ordered Ba0.5Ca0.5Al2O4 in Pm / r2SCAN / volume 11.3 Å³ per atom
HfRuCoAl in F-43m, Zn-on-Al substitution, 1/8 substitution / r2SCAN / lattice constant a 6.112 Å / mean distance from the doped site to its 8 nearest neighbours 2.672 Å / change in volume per atom -0.060 %
Pt2NiCuAl2 in R3m, neutral Al vacancy defect (site 1 of 2), 24 atoms per supercell / r²SCAN+SOC / density of states within about 0.4 eV of the Fermi level 0.583 states/eV per atom
BaPd4Ge4 (001) in I4/m, 7.2 Å thin film / PBEsol / work function 4.25 eV
cubic K2MnF6, Cs-on-K substitution, 1/8 substitution / evGW@r²SCAN / calculated widest gap near the Fermi level 9.400 eV / calculated gap between filled and empty levels 9.400 eV
KNbO3 in P4mm, Cr-on-Nb substitution, doped with 25% chromium / PBEsol+DMFT / largest lasting moment of a d shell in the paramagnet 1.023 μB / largest instantaneous moment of a d shell 1.820 μB
Hf3TaNb3C7 in Cm, neutral C vacancy (site 7 of 7), 42-atom cell, from the pure elements / r2SCAN / formation energy 0.12 eV
Ti2Ni in Fd-3m, Ag-on-Ti substitution (6-fold site), 1/16 substitution / r²SCAN+rVV10 / substitution energy 1.31 eV
FePd4Co2Pt2 in C2/m / MACE-MPA-0 (machine-learned potential) / bulk modulus 190 GPa
Mg2IrInO6 in R3, neutral In antisite on the Ir site, 40 atoms per supercell / HISS (remark: not the ground state) / calculated widest gap near the Fermi level 1.917 eV / calculated gap between filled and empty levels 0.391 eV / net spin moment of the cell 8 μB / largest spin moment on one atom 1.338 μB
RbSnTe2S in P-1 / HISS / electron effective mass 0.48 electron masses
SnGeS3 in P2_1/c, nanosheet, 2-layer slab / rVV10 / electron affinity 4.34 eV